Simulation summary

additional N atom in a-Ru72B28, in one cell, at the highest saddle of the easiest endless path, with nearby atoms B 1.57, Ru 2.01, Ru 2.01, Ru 2.02, Ru 2.04, Ru 2.49 Å away by r²SCAN (remark: a learned potential made the glass) => q_Bader(N) -1.42 e, approximate partial volume of N 7.3 Å^3, largest displacement of any host atom (here Ru) 0.26 Å
hydroxylated α-Al2O3(0001), with 15.3 bridging OH per nm², N atom (in a molecule with no bond to the surface; bonded to 2 C and Ta; N-C 1.45 Å, N-Ta 1.98 Å) of intact adsorbed Ta(NMe2)5, coverage 0.73 per nm² by r²SCAN on r²SCAN+rVV10 geometries => Bader effective charge of nitrogen in the ground state -1.29 e, Bader charge on N in the core-hole state, including the charge of the hole -1.20 e, increase in the adsorbate's Bader electron population with the core hole (an overestimate of the charge transfer) 0.05
(0001) face of beta-Si3N4 with surface densities of 6.0 nm⁻² F and 6.0 nm⁻² NH, N atom (in C6H18N3Zr; bonded to 2 C and Zr; one of 3 alike) of reacted Zr(NMe2)4 (split into C6H18FN3Zr (with F from the slab, with no bond to the surface) and C2H6N (on Si)), surface coverage 0.67 nm⁻² by r²SCAN on r²SCAN+rVV10 geometries (remark: other products may be lower) => Bader effective charge of nitrogen in the ground state -1.32 e, Bader charge on N in the core-hole state, including the charge of the hole -1.21 e, increase in the adsorbate's Bader electron population with the core hole (an overestimate of the charge transfer) 0.09, spread of the N 1s initial-state shifts across like atoms (highest minus lowest) 0.06 eV
bare AlN(10-10), N atom (bonded to 2 H and N, and to Al of the surface; donating an H bond to N; one of 2 alike) of intact adsorbed N2H4, coverage 1.08 per nm² by r²SCAN on r²SCAN+rVV10 geometries => Bader effective charge of nitrogen in the ground state -1.00 e, Bader charge on N in the core-hole state, including the charge of the hole -1.03 e, increase in the adsorbate's Bader electron population with the core hole (an overestimate of the charge transfer) 0.30
amorphous InGaZnO4 with 6.9 OH per nm², N atom (in C7H12NOZr; bonded to 2 C and Zr, and to Ga of the surface) of the adsorbed product of the step O-Zr(C5H5)(NMe2)2* + H2O → O-Zr(C5H5)(NMe2)(OH)* + HNMe2 (earlier: ZrCp(NMe2)3 binds at O-H and loses NMe2 as HNMe2), coverage 0.86 per nm² by r²SCAN on r²SCAN+rVV10 geometries (remark: one small patch, and a learned potential made the glass; the surface is metastable, as it has a lower form; the product may have lower forms) => Bader effective charge of nitrogen in the ground state -1.27 e, Bader charge on N in the core-hole state, including the charge of the hole -1.20 e, increase in the adsorbate's Bader electron population with the core hole (an overestimate of the charge transfer) 0.27
bare Cu(111), N atom (bonded to H, N and C, and to Cu of the surface) of intact adsorbed tBuNHNH2, coverage 1.14 per nm² by r²SCAN on r²SCAN+rVV10 geometries => Bader effective charge of nitrogen in the ground state -0.77 e, Bader charge on N in the core-hole state, including the charge of the hole -0.90 e, increase in the adsorbate's Bader electron population with the core hole (an overestimate of the charge transfer) 0.51
amorphous Si2N2O with 1.7 NH2, 3.4 OH and 3.4 NH per nm², surface N atom (bonded to 2 H and Si, and to Hf of the adsorbate; level with the adsorbate-free surface's top heavy atom; one of 2 alike) beside intact adsorbed HfCl4, coverage 0.85 per nm² by r²SCAN on r²SCAN+rVV10 geometries (remark: one small patch, and a learned potential made the glass; the surface is metastable, as it has a lower form) => Bader effective charge of nitrogen in the ground state -1.62 e, Bader charge on N in the core-hole state, including the charge of the hole -1.44 e
fluorinated ZnO(10-10) surface of wurtzite, 11.9 F per nm², N atom (bonded to 2 C and Si, and to Zn of the surface) of intact adsorbed SiMe3(NMe2), surface coverage 0.75 nm⁻² by r²SCAN on r²SCAN+rVV10 geometries (remark: the surface is metastable, as it has a lower form; a bond of the surface opens) => Bader effective charge of nitrogen in the ground state -1.44 e, Bader charge on N in the core-hole state, including the charge of the hole -1.30 e, increase in the adsorbate's Bader electron population with the core hole (an overestimate of the charge transfer) 0.19
hexagonal BN, vacancy on the boron sublattice paired with a hydrogen interstitial defect, defect charge -2, lattice constants taken from experiment by r²SCAN => net Bader charge of one nitrogen atom located 3.1 Å from the centre of the defect -2.21 e, net Bader charge of one boron atom located 3.3 Å from the centre of the defect 2.21 e, net Bader charge of one nitrogen atom located 4.0 Å from the centre of the defect -2.20 e, net Bader charge of one nitrogen atom located 4.1 Å from the centre of the defect -2.20 e
Ge(100)-(2×1) slab with one OH at the same end of every dimer in a row and one H at the opposite end, N atom (in C8H25HfN4; bonded to 2 C and Hf; one of 2 alike) of reacted Hf(NMe2)4 (turned into C8H26HfN4O (with H2O from the slab, on Ge and O)), surface coverage 0.78 nm⁻² by r²SCAN on r²SCAN+rVV10 geometries (remark: other products may be lower) => Bader effective charge of nitrogen in the ground state -1.29 e, Bader charge on N in the core-hole state, including the charge of the hole -1.19 e, increase in the adsorbate's Bader electron population with the core hole (an overestimate of the charge transfer) 0.19, spread of the N 1s initial-state shifts across like atoms (highest minus lowest) 0.15 eV
bare MgO(100), N atom (bonded to 2 C and Zr, and to Mg of the surface; N-C 1.46 Å, N-Zr 2.17 Å, N-surface Mg 2.29 Å; one of 2 alike) of intact adsorbed Zr(NMe2)4, coverage 0.71 per nm² by r²SCAN on r²SCAN+rVV10 geometries => Bader effective charge of nitrogen in the ground state -1.32 e, Bader charge on N in the core-hole state, including the charge of the hole -1.24 e, increase in the adsorbate's Bader electron population with the core hole (an overestimate of the charge transfer) 0.13
bare Pt(111), N atom (in NH2; bonded to 2 H, and to 2 Pt of the surface) of the adsorbed product of the step NH3 → NH2* + H* (NH3 dissociates at a bond to H), coverage 0.94 per nm² by r²SCAN on r²SCAN+rVV10 geometries (remark: the program warned about the relaxation's electronic state; the product may have lower forms) => Bader effective charge of nitrogen in the ground state -1.02 e, Bader charge on N in the core-hole state, including the charge of the hole -1.15 e, increase in the adsorbate's Bader electron population with the core hole (an overestimate of the charge transfer) 0.72